Computed values

Q: What does PBEsol give for Cd3Mg2SSe4 [Imm2] (remark: without LO-TO splitting)?
A: The maximum zone-center phonon frequency (no LO-TO splitting) is 302 cm⁻¹.